Within r2SCAN+rVV10, a-TiO2–Sc2O3–ZrO2 (89.5 mol% TiO2, 5.3 mol% Sc2O3, 5.3 mol% ZrO2) (remark: a learned potential made the glass) is found to have a high-frequency dielectric constant of 5.49 and an ε(0) of 30.4.
amorphous Zn46In31Zr23 oxide was studied in r2SCAN+rVV10 (remark: a learned potential made the glass), where its high-frequency dielectric constant equals 4.43 and its ε(0) equals 18.2.
a-Ga2O3-In2O3-ZnO (molar ratio 25.6:24.8:49.6) was studied in r2SCAN+rVV10 (remark: a learned potential made the glass), where its high-frequency dielectric constant equals 4.06 and its ε(0) equals 14.4.
Within r2SCAN+rVV10, amorphous Sn61In39 oxide (remark: a learned potential made the glass) is found to have a high-frequency dielectric constant of 4.40 and an ε(0) of 17.7.
Within r2SCAN+rVV10, amorphous In68Sn23Si9 oxide (remark: a learned potential made the glass) is found to have a high-frequency dielectric constant of 4.23 and an ε(0) of 14.4.
Within r2SCAN+rVV10, a-SiO2–BaO (89 mol% SiO2, 11 mol% BaO) (remark: a learned potential made the glass) is found to have a high-frequency dielectric constant of 2.33 and an ε(0) of 5.43.
Within r2SCAN+rVV10, a-Si0.68Mg0.32O0.7N0.65 (remark: a learned potential made the glass) is found to have a high-frequency dielectric constant of 3.24 and an ε(0) of 8.55.
Within r2SCAN+rVV10, a-SnO2–SiO2–WO3 (57 mol% SnO2, 29 mol% SiO2, 14 mol% WO3) (remark: a learned potential made the glass) is found to have a high-frequency dielectric constant of 3.40 and an ε(0) of 9.71.
amorphous Si58Mg42 oxynitride with 26% N was studied in r2SCAN+rVV10 (remark: a learned potential made the glass), where its high-frequency dielectric constant equals 2.89 and its ε(0) equals 7.98.
Within r2SCAN+rVV10, a-Ge15Te10Se75 (at.%) (remark: a learned potential made the glass) is found to have a high-frequency dielectric constant of 7.55 and an ε(0) of 9.77.
Within r2SCAN+rVV10, a-SiO2–ZnO–Al2O3 (72.2 mol% SiO2, 24.7 mol% ZnO, 3.1 mol% Al2O3) (remark: a learned potential made the glass) is found to have a high-frequency dielectric constant of 2.37 and an ε(0) of 5.45.
a-N55Si45 (3.076 g/cc) was studied in r2SCAN+rVV10 (remark: a learned potential made the glass), where its high-frequency dielectric constant equals 4.74 and its ε(0) equals 10.1.